Simulation summary

monoclinic AgAlB₄C₄ (#10), ε = +1% along [001], all other strain components zero by PBE -> ΔE vs. the undeformed cell 0.163 meV atom⁻¹, tension-positive uniaxial stress 1.484 GPa
orthorhombic AuAg₂Sn₃ (#42), -3% [100] uniaxial strain by PET-OMAD-S (machine-learned potential) -> ΔE vs. the undeformed cell 3.214 meV atom⁻¹, tension-positive uniaxial stress -1.658 GPa
rock-salt CeO, (111) plane strained biaxially by -1.5% by SevenNet-0 (machine-learned potential) -> ΔE vs. the undeformed cell 4.218 meV atom⁻¹, average in-plane normal stress (+ tensile, − compressive) -2.866 GPa
Ag5CuSn2 (Pm), +2% uniaxial strain along [010] by PBEsol (remark: doubtful) -> ΔE vs. the undeformed cell 1.862 meV atom⁻¹
orthorhombic In₂GaAlSb₄ (#25), +3% [010] uniaxial strain by PBEsol -> ΔE vs. the undeformed cell 5.168 meV atom⁻¹, tension-positive uniaxial stress 1.769 GPa
tetragonal Cu₁₅Al₄ (#123), (001) plane strained biaxially by -3% by PBE (remark: doubtful) -> ΔE vs. the undeformed cell 11.68 meV atom⁻¹
rhombohedral Eu₂OTe (#166), +0.8% [112̄0] uniaxial strain by MACE-MPA-0 (machine-learned potential) -> ΔE vs. the undeformed cell 0.158 meV atom⁻¹, tension-positive uniaxial stress 0.255 GPa
monoclinic In₅P₃As₂ (#8), -1% [001] uniaxial strain by GFN1-xTB (tight binding) -> ΔE vs. the undeformed cell 0.585 meV atom⁻¹, tension-positive uniaxial stress -0.695 GPa
tetragonal Fe₆CoPt (#123), (100) plane strained biaxially by -0.8% by EAM (force field) -> ΔE vs. the undeformed cell 1.845 meV atom⁻¹, average in-plane normal stress (+ tensile, − compressive) -3.267 GPa
SnGe (Pmma), +0.75% shear strain between [100] and [010] by GFN1-xTB (tight binding) -> ΔE vs. the undeformed cell 0.104 meV atom⁻¹, σ_shear 0.145 GPa
trigonal SnSi₅Ge₆ (#156), (0001) plane strained biaxially by +1.5% by PBEsol -> ΔE vs. the undeformed cell 5.179 meV atom⁻¹, average in-plane normal stress (+ tensile, − compressive) 2.429 GPa
rhombohedral Sn₃GeTe₃Se (#160), (0001) plane strained biaxially by -1% by PBE -> ΔE vs. the undeformed cell 1.023 meV atom⁻¹, average in-plane normal stress (+ tensile, − compressive) -0.483 GPa
monoclinic GeSi₃C₃Sn (#5), (001) plane strained biaxially by +3% by PBEsol -> ΔE vs. the undeformed cell 20.92 meV atom⁻¹, average in-plane normal stress (+ tensile, − compressive) 7.930 GPa
trigonal Mg₄GeSiO₈ (#156), ε = +1.6% along [0001], all other strain components zero by rigid-ion Morse (force field) -> ΔE vs. the undeformed cell 2.708 meV atom⁻¹, tension-positive uniaxial stress 4.840 GPa
rhombohedral Al₂AsSb (#160), (101̄0) plane strained biaxially by +2.4% by LDA -> ΔE vs. the undeformed cell 10.97 meV atom⁻¹, average in-plane normal stress (+ tensile, − compressive) 2.892 GPa
SnPb3Se4 (Cmmm), +1.5% biaxial strain in the (001) plane by CHGNet 0.3.0 (machine-learned potential) -> ΔE vs. the undeformed cell 1.032 meV atom⁻¹, average in-plane normal stress (+ tensile, − compressive) 0.385 GPa
BaSrTi2O6 (I4mm), +2.4% biaxial strain in the (001) plane by PBEsol -> ΔE vs. the undeformed cell 13.44 meV atom⁻¹, average in-plane normal stress (+ tensile, − compressive) 7.405 GPa
A-type Lu₂O₃ (#164), (0001) plane strained biaxially by -1.5% by PBEsol -> ΔE vs. the undeformed cell 5.848 meV atom⁻¹, average in-plane normal stress (+ tensile, − compressive) -4.799 GPa
rhombohedral BaTiO₃ (#160), (0001) plane strained biaxially by +1.6% by PET-MAD-S 1.6 (machine-learned potential) -> ΔE vs. the undeformed cell 5.939 meV atom⁻¹, average in-plane normal stress (+ tensile, − compressive) 4.388 GPa
cubic GaAs, +1.5% biaxial strain parallel to (001), zero out-of-plane strain by rSCAN -> ΔE vs. the undeformed cell 5.189 meV atom⁻¹, average in-plane normal stress (+ tensile, − compressive) 2.395 GPa
SiGe (R-3m), +1% biaxial strain in the (0001) plane by SevenNet-l3i5 (machine-learned potential) -> ΔE vs. the undeformed cell 2.204 meV atom⁻¹, average in-plane normal stress (+ tensile, − compressive) 1.589 GPa
Cu2O (Pn-3m), -1.5% uniaxial strain along [111] by PBE -> ΔE vs. the undeformed cell -0.099 meV atom⁻¹, tension-positive uniaxial stress 0.058 GPa
cubic VMn (#221), (001) plane strained biaxially by -2% by PET-OMat-S (machine-learned potential) -> ΔE vs. the undeformed cell 15.40 meV atom⁻¹, average in-plane normal stress (+ tensile, − compressive) -10.71 GPa
SrHfO3 (Cmcm), +0.5% uniaxial strain along [100] by PBE -> ΔE vs. the undeformed cell 0.237 meV atom⁻¹, tension-positive uniaxial stress 1.290 GPa
orthorhombic BaPbZr₂O₆ (#25), (010) plane strained biaxially by -3% by PBE -> ΔE vs. the undeformed cell 25.34 meV atom⁻¹, average in-plane normal stress (+ tensile, − compressive) -9.555 GPa
rhombohedral MgZnSn₂O₆ (#146), (0001) plane strained biaxially by +3.6% by rigid-ion Morse (force field) -> ΔE vs. the undeformed cell 29.81 meV atom⁻¹, average in-plane normal stress (+ tensile, − compressive) 11.21 GPa
Mg2SnSiN4 (I-4), +0.75% uniaxial strain along [100] by LDA -> ΔE vs. the undeformed cell 0.271 meV atom⁻¹, tension-positive uniaxial stress 1.048 GPa
orthorhombic MoWO₆ (#38), (001) plane strained biaxially by -1.6% by LDA (remark: doubtful: it includes the strain energy of another functional's geometry) -> ΔE vs. the undeformed cell 3.479 meV atom⁻¹
orthorhombic Sc₆GaN₇ (#71), (001) plane strained biaxially by +0.5% by PBEsol -> ΔE vs. the undeformed cell 0.741 meV atom⁻¹, average in-plane normal stress (+ tensile, − compressive) 2.377 GPa
trigonal In₄PAsSb₂ (#156), (0001) plane strained biaxially by -1.5% by r2SCAN -> ΔE vs. the undeformed cell 4.877 meV atom⁻¹, average in-plane normal stress (+ tensile, − compressive) -1.698 GPa
GeSiO4 (P63), -2% biaxial strain in the (0001) plane by CHGNet 0.3.0+D3(BJ) (machine-learned potential) -> ΔE vs. the undeformed cell 2.823 meV atom⁻¹, average in-plane normal stress (+ tensile, − compressive) -1.504 GPa
tetragonal Zr₂PbSiO₈ (#119), +2.4% [001] uniaxial strain by PET-MAD-S 1.6 (machine-learned potential) -> ΔE vs. the undeformed cell 7.195 meV atom⁻¹, tension-positive uniaxial stress 7.622 GPa